Relaxed structures from a DFT study of an N vacancy near the interface of pseudomorphic Al0.5Ga0.5N on GaN(0001)

They can include metastable forms and reference structures, such as a clean host or a free molecule. Learned potentials proposed many of the starting structures, and made any amorphous part.

A periodic cell (Al40Ga120N159, charge -3), relaxed in r2SCAN:
319
Lattice="12.7344 0 0 0 11.0283 0 0 0 25.6158" pbc="T T T"
N 3.181 1.849 0.667
N 9.548 1.846 0.672
N 12.732 1.85 0.716
N 6.37 1.851 0.717
N 1.589 4.603 0.669
N 4.776 4.606 0.716
N 7.956 4.604 0.673
N 11.142 4.605 0.719
N 3.184 7.362 0.715
N 6.365 7.358 0.669
N 9.551 7.361 0.719
N 12.73 7.358 0.668
N 1.591 10.12 0.715
N 4.774 10.117 0.668
N 7.961 10.119 0.717
N 11.138 10.117 0.669
Ga 1.595 0.935 1.344
Ga 4.769 0.928 1.331
Ga 11.136 0.925 1.339
Ga 3.177 3.685 1.339
Ga 9.544 3.682 1.342
Ga 1.584 6.439 1.336
Ga 4.78 6.446 1.349
Ga 7.952 6.439 1.343
Ga 3.188 9.203 1.345
Ga 6.363 9.194 1.335
Ga 12.725 9.194 1.334
Ga 7.964 0.931 1.351
Ga 0.004 3.691 1.353
Ga 6.371 3.691 1.354
Ga 11.146 6.446 1.355
Ga 9.555 9.201 1.353
N 1.592 0.944 3.288
N 4.775 0.942 3.281
N 7.96 0.935 3.299
N 11.14 0.933 3.292
N 0.001 3.697 3.301
N 3.182 3.697 3.292
N 6.367 3.699 3.302
N 9.547 3.691 3.295
N 1.588 6.449 3.287
N 7.955 6.449 3.297
N 4.777 6.452 3.295
N 11.143 6.45 3.303
N 3.185 9.212 3.291
N 6.37 9.2 3.285
N 9.552 9.204 3.301
N 12.727 9.201 3.283
Ga 3.183 1.859 3.935
Ga 6.367 1.859 3.936
Ga 9.551 1.854 3.945
Ga 12.731 1.858 3.937
Ga 1.592 4.617 3.949
Ga 4.772 4.618 3.948
Ga 7.959 4.614 3.949
Ga 11.14 4.612 3.945
Ga 0.002 7.367 3.947
Ga 3.181 7.369 3.932
Ga 6.363 7.366 3.95
Ga 9.549 7.365 3.948
Ga 1.581 10.131 3.916
Ga 4.784 10.132 3.92
Ga 7.958 10.123 3.939
Ga 11.143 10.124 3.943
N 3.182 1.864 5.884
N 6.37 1.869 5.888
N 9.549 1.858 5.897
N 12.727 1.867 5.888
N 1.593 4.628 5.901
N 4.77 4.632 5.903
N 7.958 4.62 5.901
N 11.139 4.619 5.898
N 0.004 7.369 5.899
N 3.179 7.389 5.876
N 6.355 7.368 5.902
N 9.548 7.367 5.904
N 1.568 10.145 5.856
N 4.796 10.146 5.858
N 7.959 10.127 5.892
N 11.139 10.128 5.894
Ga 1.586 0.946 6.523
Ga 4.778 0.948 6.521
Ga 7.955 0.938 6.535
Ga 11.143 0.938 6.536
Ga 0.001 3.705 6.539
Ga 3.182 3.701 6.538
Ga 6.361 3.706 6.541
Ga 9.549 3.697 6.541
Ga 0 9.207 6.533
Ga 3.182 9.246 6.467
Ga 6.365 9.207 6.533
Ga 9.549 9.207 6.54
Ga 1.609 6.47 6.566
Ga 4.748 6.474 6.571
Ga 7.949 6.457 6.553
Ga 11.148 6.456 6.553
N 3.186 9.34 8.364
N 7.956 0.933 8.493
N 11.143 0.931 8.491
N 1.58 0.966 8.474
N 4.788 0.97 8.469
N 0.001 3.706 8.492
N 3.184 3.699 8.486
N 6.36 3.713 8.494
N 9.549 3.692 8.497
N 1.638 6.482 8.521
N 4.719 6.49 8.532
N 7.942 6.458 8.511
N 11.155 6.456 8.514
N 0.003 9.199 8.486
N 6.367 9.2 8.484
N 9.55 9.202 8.495
Ga 9.551 1.848 9.127
Ga 3.184 1.862 9.115
Ga 6.368 1.87 9.128
Ga 12.73 1.865 9.129
Ga 1.604 4.632 9.135
Ga 4.757 4.637 9.143
Ga 7.955 4.615 9.133
Ga 11.144 4.612 9.135
Ga 9.548 7.361 9.142
Ga 7.952 10.114 9.129
Ga 11.149 10.114 9.126
Ga 1.587 10.152 9.096
Ga 4.785 10.158 9.088
Ga 0.042 7.36 9.165
Ga 6.325 7.363 9.167
Ga 3.171 7.572 9.252
N 4.81 10.141 11.044
N 3.186 1.814 11.071
N 6.376 1.832 11.087
N 9.553 1.826 11.086
N 12.72 1.818 11.089
N 1.58 4.52 11.077
N 4.777 4.539 11.091
N 7.96 4.591 11.091
N 11.139 4.585 11.096
N 0.121 7.302 11.123
N 6.253 7.306 11.124
N 9.549 7.327 11.103
N 1.577 10.124 11.056
N 7.953 10.079 11.09
N 11.152 10.078 11.085
Ga 3.206 9.051 11.439
Ga 1.596 0.903 11.7
Ga 4.775 0.908 11.709
Ga 7.956 0.898 11.703
Ga 11.141 0.89 11.714
Ga 3.179 3.64 11.716
Ga 6.37 3.669 11.713
Ga 9.546 3.67 11.722
Ga 12.728 3.656 11.713
Ga 7.906 6.428 11.723
Ga 11.195 6.427 11.712
Ga 0.033 9.153 11.708
Ga 6.337 9.155 11.707
Ga 9.553 9.169 11.709
Ga 1.848 6.342 11.787
Ga 4.509 6.372 11.8
N 3.218 9.141 13.549
N 1.626 0.91 13.663
N 4.74 0.874 13.686
N 7.992 0.914 13.666
N 11.109 0.877 13.692
N 3.15 3.627 13.703
N 9.518 3.638 13.698
N 0.028 3.664 13.678
N 6.402 3.665 13.677
N 7.929 6.394 13.7
N 11.173 6.43 13.675
N 6.337 9.147 13.687
N 12.704 9.148 13.688
N 9.584 9.189 13.671
N 1.538 6.37 13.778
N 4.83 6.406 13.767
Ga 1.623 10.061 14.22
Al 4.752 10.062 14.21
Ga 0.003 1.807 14.271
Al 3.183 1.809 14.26
Ga 6.365 1.809 14.27
Al 9.55 1.817 14.26
Al 1.587 4.56 14.288
Ga 4.778 4.557 14.298
Al 7.956 4.575 14.267
Ga 11.146 4.576 14.277
Al 0 7.327 14.268
Ga 3.183 7.321 14.269
Al 6.372 7.329 14.273
Ga 9.553 7.331 14.268
Ga 7.955 10.086 14.267
Al 11.149 10.085 14.258
N 4.731 10.062 16.132
N 0.028 1.831 16.24
N 3.149 1.793 16.163
N 6.396 1.831 16.24
N 9.516 1.801 16.163
N 1.558 4.542 16.187
N 7.923 4.557 16.169
N 11.172 4.594 16.246
N 6.343 7.32 16.178
N 12.692 7.319 16.175
N 9.58 7.351 16.24
N 1.628 10.101 16.212
N 7.988 10.11 16.238
N 11.109 10.072 16.161
N 4.803 4.579 16.265
N 3.21 7.354 16.252
Al 1.596 0.892 16.782
Ga 4.765 0.883 16.784
Al 7.962 0.902 16.792
Ga 11.133 0.894 16.795
Ga 3.175 3.642 16.809
Al 0.001 3.654 16.801
Al 6.371 3.654 16.801
Ga 9.542 3.654 16.799
Ga 1.581 6.41 16.788
Al 4.779 6.417 16.783
Ga 7.953 6.413 16.802
Al 11.145 6.42 16.798
Al 3.185 9.171 16.789
Ga 6.353 9.172 16.789
Al 9.554 9.175 16.79
Ga 12.732 9.171 16.788
N 1.626 0.922 18.684
N 7.994 0.926 18.69
N 0.031 3.68 18.697
N 6.405 3.68 18.698
N 4.811 6.439 18.689
N 11.175 6.44 18.696
N 3.218 9.2 18.689
N 9.585 9.198 18.69
N 4.742 0.884 18.755
N 11.108 0.887 18.762
N 3.15 3.639 18.772
N 9.517 3.644 18.765
N 1.557 6.4 18.762
N 7.927 6.401 18.767
N 6.332 9.162 18.759
N 12.703 9.161 18.759
Ga 0.007 1.826 19.325
Al 3.178 1.818 19.323
Ga 6.373 1.826 19.324
Al 9.545 1.823 19.326
Al 1.585 4.58 19.324
Ga 4.783 4.587 19.323
Al 7.954 4.58 19.328
Ga 11.148 4.587 19.328
Ga 3.19 7.343 19.318
Al 6.36 7.338 19.32
Ga 9.557 7.345 19.327
Al 12.73 7.338 19.321
Ga 1.599 10.1 19.324
Al 4.769 10.094 19.325
Ga 7.965 10.101 19.323
Al 11.138 10.094 19.322
N 3.146 1.808 21.216
N 9.514 1.811 21.218
N 1.554 4.568 21.217
N 7.923 4.568 21.22
N 6.33 7.326 21.215
N 12.697 7.326 21.215
N 4.738 10.082 21.217
N 11.105 10.082 21.216
N 0.031 1.849 21.288
N 6.397 1.849 21.288
N 4.806 4.607 21.288
N 11.172 4.607 21.291
N 3.214 7.365 21.285
N 9.581 7.365 21.29
N 1.622 10.121 21.288
N 7.99 10.122 21.287
Al 1.595 0.916 21.858
Ga 4.765 0.907 21.858
Al 7.962 0.916 21.858
Ga 11.132 0.907 21.857
Al 0.003 3.673 21.858
Ga 3.173 3.665 21.854
Al 6.37 3.673 21.858
Ga 9.54 3.665 21.86
Ga 1.582 6.423 21.854
Al 4.779 6.431 21.855
Ga 7.948 6.423 21.857
Al 11.146 6.431 21.858
Al 3.187 9.187 21.856
Ga 6.357 9.179 21.856
Al 9.554 9.188 21.858
Ga 12.724 9.179 21.856
N 1.627 0.942 23.749
N 7.995 0.941 23.749
N 0.035 3.699 23.749
N 6.404 3.699 23.749
N 4.811 6.456 23.747
N 11.178 6.455 23.749
N 3.22 9.213 23.748
N 9.586 9.212 23.749
N 4.74 0.901 23.814
N 11.106 0.9 23.813
N 3.148 3.658 23.811
N 9.515 3.657 23.815
N 1.556 6.415 23.811
N 7.923 6.414 23.813
N 6.332 9.171 23.812
N 12.698 9.171 23.812
Ga 0.004 1.844 24.387
Al 3.179 1.84 24.392
Ga 6.373 1.844 24.387
Al 9.546 1.838 24.395
Al 1.587 4.596 24.392
Ga 4.78 4.6 24.386
Al 7.955 4.596 24.396
Ga 11.147 4.6 24.389
Ga 3.188 7.357 24.386
Al 6.363 7.352 24.393
Ga 9.555 7.357 24.389
Al 12.73 7.352 24.392
Ga 1.596 10.114 24.386
Al 4.772 10.11 24.392
Ga 7.964 10.114 24.387
Al 11.137 10.11 24.394

A periodic cell (Al40Ga120N159, charge -2, net moment 1 μB), relaxed in r2SCAN:
319
Lattice="12.7344 0 0 0 11.0283 0 0 0 25.6158" pbc="T T T"
N 0.01 1.834 0.724
N 3.187 1.829 0.674
N 6.375 1.83 0.718
N 9.557 1.832 0.675
N 1.596 4.59 0.672
N 4.784 4.589 0.718
N 7.966 4.588 0.671
N 11.153 4.592 0.721
N 0.007 7.348 0.674
N 3.193 7.348 0.718
N 6.374 7.347 0.672
N 9.563 7.349 0.719
N 1.6 10.105 0.721
N 4.779 10.104 0.671
N 7.969 10.105 0.719
N 11.15 10.104 0.677
Ga 4.776 0.909 1.34
Ga 11.146 0.911 1.342
Ga 3.183 3.665 1.335
Ga 6.382 3.671 1.345
Ga 9.555 3.668 1.339
Ga 1.594 6.425 1.338
Ga 4.789 6.43 1.346
Ga 7.965 6.424 1.332
Ga 0.004 9.181 1.344
Ga 6.368 9.185 1.334
Ga 1.604 0.915 1.357
Ga 7.973 0.917 1.351
Ga 0.015 3.674 1.355
Ga 11.159 6.431 1.353
Ga 3.196 9.188 1.35
Ga 9.565 9.189 1.351
N 1.606 0.907 3.307
N 4.784 0.905 3.294
N 7.976 0.911 3.3
N 11.156 0.91 3.297
N 0.019 3.669 3.304
N 3.189 3.661 3.287
N 6.388 3.661 3.291
N 9.567 3.666 3.292
N 1.606 6.423 3.29
N 4.796 6.422 3.293
N 7.98 6.421 3.283
N 11.166 6.426 3.303
N 0.014 9.179 3.3
N 3.198 9.181 3.297
N 6.377 9.187 3.285
N 9.568 9.184 3.3
Ga 0.015 1.831 3.946
Ga 3.197 1.827 3.947
Ga 6.378 1.822 3.938
Ga 9.566 1.829 3.943
Ga 1.609 4.591 3.949
Ga 4.789 4.573 3.917
Ga 7.976 4.584 3.934
Ga 11.16 4.586 3.942
Ga 3.199 7.341 3.933
Ga 6.393 7.348 3.919
Ga 9.571 7.343 3.936
Ga 4.785 10.097 3.948
Ga 7.972 10.099 3.937
Ga 11.159 10.101 3.946
Ga 0.024 7.342 3.953
Ga 1.609 10.095 3.951
N 0.021 1.832 5.901
N 3.199 1.822 5.898
N 6.379 1.811 5.89
N 9.567 1.827 5.895
N 1.615 4.596 5.902
N 4.795 4.554 5.857
N 7.979 4.579 5.884
N 11.166 4.584 5.896
N 0.037 7.34 5.906
N 3.218 7.331 5.877
N 9.583 7.342 5.887
N 6.412 7.35 5.858
N 1.619 10.088 5.907
N 4.781 10.087 5.901
N 7.976 10.097 5.889
N 11.162 10.102 5.897
Ga 1.609 0.901 6.544
Ga 4.785 0.894 6.548
Ga 7.975 0.904 6.534
Ga 11.162 0.913 6.54
Ga 3.2 3.663 6.535
Ga 6.387 3.652 6.522
Ga 9.573 3.667 6.533
Ga 4.826 6.401 6.467
Ga 7.989 6.421 6.52
Ga 11.174 6.424 6.538
Ga 0.019 9.18 6.544
Ga 6.38 9.178 6.531
Ga 9.568 9.179 6.534
Ga 0.029 3.674 6.55
Ga 1.641 6.433 6.572
Ga 3.203 9.146 6.573
N 4.909 6.352 8.365
N 1.606 0.9 8.496
N 4.776 0.882 8.504
N 7.975 0.9 8.489
N 11.161 0.92 8.493
N 6.404 3.627 8.474
N 0.037 3.685 8.508
N 3.196 3.666 8.486
N 9.578 3.666 8.485
N 8.014 6.414 8.468
N 11.182 6.428 8.489
N 1.67 6.456 8.53
N 3.195 9.111 8.534
N 0.009 9.187 8.492
N 6.372 9.179 8.482
N 9.563 9.182 8.49
Ga 0.021 1.842 9.136
Ga 3.191 1.831 9.132
Ga 6.372 1.801 9.13
Ga 9.562 1.831 9.124
Ga 4.814 4.558 9.092
Ga 7.979 4.579 9.112
Ga 11.166 4.593 9.131
Ga 6.417 7.331 9.086
Ga 9.584 7.342 9.127
Ga 0.045 7.351 9.139
Ga 1.61 10.081 9.146
Ga 7.96 10.091 9.127
Ga 11.154 10.108 9.128
Ga 1.63 4.63 9.167
Ga 4.757 10.061 9.165
Ga 3.381 7.234 9.255
N 4.794 4.554 11.049
N 6.406 7.353 11.041
N 6.337 1.798 11.089
N 9.536 1.843 11.08
N 3.168 1.859 11.087
N 12.726 1.894 11.095
N 7.959 4.582 11.069
N 11.135 4.607 11.09
N 1.625 4.738 11.124
N 9.534 7.353 11.085
N 12.668 7.389 11.079
N 4.662 10.021 11.121
N 7.92 10.103 11.085
N 11.104 10.14 11.083
N 1.523 10.161 11.09
Ga 4.672 6.493 11.432
Ga 1.576 0.947 11.714
Ga 4.724 0.867 11.718
Ga 7.943 0.911 11.708
Ga 11.136 0.948 11.718
Ga 3.176 3.716 11.71
Ga 6.361 3.658 11.697
Ga 9.548 3.678 11.716
Ga 0.032 3.753 11.713
Ga 7.943 6.422 11.707
Ga 11.127 6.445 11.714
Ga 6.311 9.172 11.704
Ga 9.522 9.194 11.704
Ga 12.689 9.216 11.721
Ga 1.645 6.711 11.796
Ga 2.972 9.01 11.792
N 4.744 6.487 13.535
N 4.724 0.913 13.693
N 7.972 0.946 13.667
N 11.092 0.915 13.693
N 1.6 0.959 13.677
N 0.012 3.711 13.674
N 3.133 3.672 13.687
N 6.381 3.706 13.656
N 9.503 3.667 13.69
N 7.898 6.419 13.68
N 11.143 6.465 13.677
N 6.31 9.183 13.682
N 9.557 9.218 13.665
N 12.672 9.188 13.703
N 1.509 6.423 13.779
N 3.183 9.251 13.756
Ga 4.75 4.644 14.215
Al 6.311 7.353 14.206
Al 9.531 1.848 14.263
Al 3.167 1.855 14.262
Ga 6.345 1.852 14.265
Ga 12.716 1.858 14.275
Al 1.571 4.61 14.27
Al 7.938 4.604 14.254
Ga 11.126 4.61 14.278
Ga 3.155 7.369 14.27
Ga 9.518 7.362 14.271
Al 12.699 7.368 14.291
Ga 1.559 10.135 14.298
Al 4.753 10.125 14.268
Ga 7.931 10.114 14.268
Al 11.116 10.122 14.266
N 6.302 7.335 16.127
N 3.135 1.829 16.165
N 9.498 1.828 16.163
N 0.009 1.867 16.244
N 6.38 1.867 16.233
N 1.542 4.577 16.176
N 4.789 4.632 16.206
N 7.91 4.584 16.155
N 11.154 4.622 16.245
N 3.198 7.376 16.249
N 9.554 7.379 16.239
N 12.669 7.351 16.189
N 4.733 10.105 16.174
N 7.968 10.133 16.236
N 11.084 10.103 16.167
N 1.592 10.143 16.263
Al 1.578 0.937 16.802
Ga 4.753 0.925 16.799
Al 7.943 0.929 16.791
Ga 11.116 0.925 16.801
Ga 3.167 3.686 16.789
Al 6.349 3.692 16.778
Ga 9.524 3.681 16.797
Al 12.721 3.688 16.801
Ga 1.565 6.438 16.79
Al 4.759 6.444 16.79
Ga 7.92 6.439 16.783
Al 11.12 6.445 16.803
Al 3.17 9.203 16.785
Ga 6.34 9.185 16.788
Al 9.533 9.201 16.795
Ga 12.701 9.201 16.812
N 7.98 0.945 18.69
N 1.615 0.951 18.699
N 0.02 3.703 18.698
N 6.387 3.705 18.681
N 4.8 6.459 18.689
N 11.159 6.459 18.699
N 3.205 9.219 18.69
N 9.572 9.217 18.693
N 4.732 0.908 18.765
N 11.097 0.907 18.766
N 3.144 3.666 18.759
N 9.504 3.663 18.763
N 1.545 6.421 18.763
N 7.909 6.421 18.753
N 6.323 9.172 18.758
N 12.686 9.18 18.775
Al 3.17 1.845 19.326
Al 9.533 1.841 19.326
Ga 12.729 1.849 19.331
Ga 6.362 1.851 19.323
Al 1.577 4.6 19.323
Ga 4.772 4.606 19.325
Al 7.939 4.599 19.32
Ga 11.136 4.605 19.33
Ga 3.178 7.363 19.32
Al 6.35 7.354 19.326
Ga 9.54 7.362 19.326
Al 12.717 7.355 19.327
Ga 1.589 10.121 19.326
Al 4.76 10.111 19.32
Ga 7.951 10.118 19.324
Al 11.123 10.113 19.331
N 3.142 1.821 21.22
N 9.508 1.82 21.22
N 1.55 4.577 21.219
N 7.916 4.578 21.215
N 6.325 7.334 21.219
N 12.691 7.334 21.221
N 4.734 10.091 21.216
N 11.098 10.092 21.224
N 0.024 1.859 21.294
N 6.393 1.86 21.288
N 4.801 4.616 21.29
N 11.167 4.615 21.293
N 3.209 7.373 21.288
N 9.574 7.373 21.291
N 1.617 10.131 21.291
N 7.983 10.13 21.289
Al 1.591 0.924 21.86
Ga 4.761 0.916 21.855
Al 7.957 0.924 21.858
Ga 11.127 0.917 21.861
Al -0.001 3.681 21.86
Ga 3.169 3.674 21.858
Al 6.366 3.681 21.858
Ga 9.535 3.673 21.858
Ga 1.578 6.43 21.856
Al 4.774 6.438 21.858
Ga 7.943 6.43 21.858
Al 11.141 6.438 21.86
Al 3.183 9.195 21.857
Ga 6.352 9.188 21.857
Al 9.548 9.195 21.86
Ga 12.72 9.188 21.858
N 1.628 0.939 23.754
N 4.741 0.898 23.814
N 7.996 0.939 23.752
N 11.109 0.898 23.819
N 0.037 3.696 23.753
N 3.149 3.654 23.816
N 6.404 3.696 23.752
N 9.517 3.655 23.816
N 1.558 6.412 23.815
N 7.926 6.412 23.816
N 4.812 6.453 23.752
N 11.18 6.453 23.753
N 3.22 9.21 23.751
N 6.333 9.169 23.815
N 9.588 9.211 23.754
N 12.7 9.169 23.817
Ga 0.007 1.84 24.391
Al 3.181 1.834 24.395
Ga 6.373 1.838 24.386
Al 9.549 1.835 24.396
Al 1.59 4.592 24.395
Ga 4.782 4.596 24.387
Al 7.958 4.591 24.393
Ga 11.149 4.597 24.389
Al -0.001 7.349 24.395
Al 6.366 7.349 24.393
Ga 3.19 7.354 24.387
Ga 9.558 7.354 24.388
Ga 1.598 10.111 24.389
Al 4.773 10.106 24.393
Ga 7.965 10.111 24.387
Al 11.142 10.106 24.397

A periodic cell (Al40Ga120N159, charge -2, net moment 1 μB), relaxed in r2SCAN:
319
Lattice="12.7344 0 0 0 11.0283 0 0 0 25.6158" pbc="T T T"
N 3.181 1.849 0.67
N 9.548 1.846 0.676
N 6.37 1.851 0.719
N 12.733 1.85 0.719
N 1.589 4.603 0.672
N 4.776 4.605 0.719
N 7.957 4.604 0.677
N 11.143 4.606 0.723
N 3.184 7.362 0.718
N 6.366 7.358 0.672
N 9.551 7.361 0.722
N 12.73 7.358 0.672
N 1.591 10.12 0.718
N 4.775 10.118 0.672
N 7.961 10.119 0.72
N 11.138 10.117 0.673
Ga 1.596 0.935 1.343
Ga 4.77 0.929 1.331
Ga 11.136 0.925 1.339
Ga 3.177 3.686 1.34
Ga 9.544 3.683 1.342
Ga 1.585 6.439 1.337
Ga 4.781 6.446 1.349
Ga 7.953 6.44 1.343
Ga 3.188 9.204 1.345
Ga 6.364 9.194 1.334
Ga 12.726 9.194 1.334
Ga 7.964 0.931 1.351
Ga 0.005 3.691 1.353
Ga 6.371 3.691 1.353
Ga 11.147 6.446 1.355
Ga 9.555 9.202 1.353
N 1.591 0.945 3.289
N 4.775 0.943 3.282
N 7.961 0.935 3.301
N 11.14 0.933 3.293
N 0.002 3.698 3.303
N 3.182 3.698 3.294
N 6.368 3.699 3.304
N 9.548 3.691 3.297
N 1.589 6.45 3.289
N 7.956 6.449 3.298
N 4.777 6.452 3.296
N 11.144 6.451 3.305
N 3.185 9.212 3.292
N 6.37 9.2 3.286
N 9.552 9.204 3.303
N 12.727 9.2 3.285
Ga 3.184 1.859 3.933
Ga 6.367 1.859 3.935
Ga 9.551 1.854 3.944
Ga 12.732 1.858 3.936
Ga 1.593 4.619 3.95
Ga 4.773 4.619 3.947
Ga 7.96 4.614 3.948
Ga 11.141 4.613 3.945
Ga 0.003 7.367 3.948
Ga 3.182 7.37 3.931
Ga 6.364 7.367 3.948
Ga 9.55 7.366 3.948
Ga 1.581 10.132 3.915
Ga 4.785 10.133 3.918
Ga 7.958 10.123 3.939
Ga 11.143 10.124 3.942
N 3.183 1.865 5.882
N 6.371 1.869 5.887
N 9.55 1.859 5.896
N 12.728 1.868 5.887
N 1.594 4.631 5.902
N 4.771 4.632 5.902
N 7.959 4.62 5.901
N 11.14 4.62 5.898
N 0.007 7.369 5.901
N 3.182 7.39 5.875
N 6.357 7.368 5.901
N 9.549 7.368 5.904
N 1.568 10.146 5.855
N 4.798 10.147 5.857
N 7.96 10.128 5.891
N 11.14 10.128 5.894
Ga 1.587 0.947 6.52
Ga 4.778 0.949 6.519
Ga 7.956 0.938 6.534
Ga 11.144 0.939 6.534
Ga 0.002 3.706 6.538
Ga 3.183 3.702 6.537
Ga 6.362 3.706 6.538
Ga 9.55 3.697 6.54
Ga 0.001 9.208 6.532
Ga 3.183 9.248 6.465
Ga 6.365 9.208 6.531
Ga 9.55 9.208 6.539
Ga 1.613 6.473 6.568
Ga 4.75 6.474 6.568
Ga 7.95 6.457 6.552
Ga 11.15 6.456 6.552
N 3.185 9.342 8.362
N 7.956 0.933 8.49
N 11.143 0.932 8.489
N 1.579 0.968 8.471
N 4.788 0.971 8.467
N 0.002 3.708 8.49
N 3.183 3.699 8.483
N 6.361 3.712 8.491
N 9.55 3.692 8.495
N 1.644 6.486 8.525
N 4.721 6.488 8.528
N 7.943 6.458 8.509
N 11.157 6.457 8.512
N 0.002 9.2 8.483
N 6.367 9.2 8.482
N 9.55 9.202 8.493
Ga 9.551 1.848 9.125
Ga 3.184 1.862 9.113
Ga 6.368 1.87 9.126
Ga 12.73 1.867 9.127
Ga 1.605 4.633 9.135
Ga 4.758 4.635 9.139
Ga 7.956 4.615 9.131
Ga 11.144 4.613 9.134
Ga 9.549 7.362 9.14
Ga 7.953 10.114 9.127
Ga 11.149 10.114 9.125
Ga 1.585 10.155 9.092
Ga 4.786 10.16 9.087
Ga 0.044 7.362 9.165
Ga 6.326 7.363 9.165
Ga 3.181 7.576 9.248
N 1.572 10.127 11.05
N 4.809 10.142 11.041
N 3.185 1.813 11.068
N 6.377 1.831 11.084
N 9.552 1.826 11.083
N 12.719 1.819 11.085
N 1.579 4.52 11.075
N 4.777 4.533 11.085
N 7.96 4.591 11.087
N 11.138 4.585 11.092
N 0.123 7.302 11.122
N 6.248 7.304 11.121
N 9.548 7.327 11.1
N 7.952 10.078 11.086
N 11.151 10.078 11.081
Ga 3.2 9.065 11.436
Ga 1.594 0.905 11.699
Ga 4.775 0.909 11.708
Ga 7.956 0.896 11.703
Ga 11.141 0.89 11.714
Ga 3.179 3.638 11.716
Ga 6.371 3.667 11.712
Ga 9.546 3.669 11.721
Ga 12.727 3.656 11.713
Ga 7.905 6.427 11.723
Ga 11.195 6.427 11.713
Ga 0.031 9.153 11.708
Ga 6.335 9.155 11.706
Ga 9.553 9.169 11.709
Ga 1.845 6.336 11.796
Ga 4.508 6.358 11.795
N 3.217 9.139 13.54
N 1.625 0.909 13.66
N 4.74 0.874 13.682
N 7.991 0.914 13.663
N 11.108 0.877 13.688
N 3.149 3.626 13.699
N 9.518 3.638 13.694
N 0.026 3.663 13.676
N 6.401 3.665 13.674
N 7.928 6.394 13.696
N 11.172 6.43 13.672
N 6.337 9.147 13.683
N 12.703 9.147 13.685
N 9.582 9.188 13.668
N 1.537 6.369 13.779
N 4.827 6.407 13.757
Ga 1.622 10.06 14.219
Al 4.752 10.062 14.209
Ga 0.002 1.806 14.272
Al 3.182 1.809 14.26
Ga 6.365 1.809 14.271
Al 9.549 1.817 14.26
Al 1.586 4.558 14.29
Ga 4.777 4.557 14.297
Al 7.955 4.575 14.267
Ga 11.145 4.575 14.277
Ga 3.181 7.321 14.27
Al 6.37 7.328 14.27
Ga 9.551 7.33 14.269
Al 12.732 7.327 14.269
Ga 7.954 10.086 14.268
Al 11.148 10.085 14.258
N 4.73 10.062 16.13
N 0.028 1.83 16.239
N 3.149 1.793 16.161
N 6.395 1.831 16.238
N 9.516 1.801 16.162
N 1.557 4.541 16.187
N 7.923 4.557 16.168
N 11.171 4.593 16.245
N 6.342 7.319 16.175
N 12.691 7.319 16.175
N 3.21 7.354 16.249
N 9.579 7.35 16.239
N 1.628 10.1 16.209
N 7.987 10.109 16.236
N 11.108 10.072 16.16
N 4.803 4.579 16.262
Al 1.596 0.892 16.783
Ga 4.764 0.883 16.785
Al 7.962 0.902 16.793
Ga 11.132 0.894 16.797
Ga 3.175 3.642 16.811
Al 0 3.653 16.803
Al 6.371 3.654 16.802
Ga 9.541 3.654 16.8
Ga 1.581 6.409 16.789
Al 4.779 6.417 16.785
Ga 7.952 6.412 16.802
Al 11.144 6.419 16.799
Al 3.185 9.171 16.79
Ga 6.352 9.171 16.789
Al 9.553 9.174 16.791
Ga 12.731 9.171 16.789
N 1.625 0.922 18.685
N 7.994 0.926 18.691
N 0.03 3.679 18.699
N 6.404 3.68 18.698
N 4.81 6.439 18.69
N 11.175 6.439 18.697
N 3.218 9.2 18.69
N 9.584 9.197 18.691
N 4.742 0.883 18.755
N 11.108 0.887 18.762
N 3.15 3.639 18.773
N 9.517 3.643 18.765
N 1.557 6.4 18.762
N 7.927 6.401 18.767
N 6.331 9.162 18.759
N 12.703 9.161 18.759
Ga 0.007 1.826 19.326
Al 3.178 1.818 19.324
Ga 6.372 1.826 19.326
Al 9.545 1.823 19.327
Al 1.585 4.58 19.326
Ga 4.782 4.587 19.325
Al 7.954 4.58 19.329
Ga 11.147 4.586 19.33
Ga 3.189 7.343 19.32
Al 6.36 7.338 19.322
Ga 9.556 7.344 19.329
Al 12.73 7.338 19.322
Ga 1.598 10.1 19.326
Al 4.769 10.094 19.326
Ga 7.964 10.1 19.324
Al 11.137 10.094 19.324
N 3.147 1.808 21.219
N 9.514 1.811 21.221
N 1.554 4.568 21.22
N 7.923 4.568 21.222
N 6.33 7.326 21.217
N 12.697 7.326 21.218
N 4.739 10.082 21.22
N 11.105 10.082 21.218
N 0.03 1.849 21.291
N 6.397 1.849 21.29
N 4.806 4.607 21.29
N 11.172 4.607 21.293
N 3.214 7.364 21.287
N 9.581 7.365 21.292
N 1.622 10.121 21.29
N 7.989 10.121 21.289
Al 1.595 0.915 21.86
Ga 4.765 0.907 21.859
Al 7.962 0.916 21.86
Ga 11.132 0.907 21.858
Al 0.003 3.673 21.859
Ga 3.173 3.665 21.855
Al 6.37 3.673 21.859
Ga 9.54 3.665 21.861
Ga 1.582 6.423 21.855
Al 4.778 6.431 21.857
Ga 7.948 6.423 21.858
Al 11.146 6.431 21.86
Al 3.187 9.187 21.858
Ga 6.357 9.179 21.857
Al 9.554 9.188 21.859
Ga 12.724 9.179 21.857
N 1.627 0.942 23.753
N 4.74 0.901 23.816
N 7.995 0.941 23.753
N 11.106 0.9 23.816
N 0.035 3.699 23.753
N 3.148 3.658 23.814
N 6.403 3.699 23.753
N 9.515 3.657 23.819
N 1.556 6.415 23.814
N 7.924 6.414 23.816
N 4.811 6.456 23.751
N 11.177 6.455 23.753
N 3.219 9.212 23.752
N 6.332 9.171 23.815
N 9.586 9.212 23.753
N 12.698 9.171 23.815
Ga 0.003 1.844 24.388
Al 3.18 1.84 24.393
Ga 6.373 1.844 24.388
Al 9.547 1.839 24.397
Al 1.588 4.596 24.394
Ga 4.78 4.6 24.387
Al 7.955 4.596 24.397
Ga 11.147 4.6 24.39
Ga 3.188 7.356 24.386
Al 6.364 7.352 24.394
Ga 9.555 7.357 24.39
Al 12.73 7.352 24.394
Ga 1.596 10.114 24.386
Al 4.772 10.11 24.393
Ga 7.964 10.114 24.388
Al 11.138 10.11 24.395
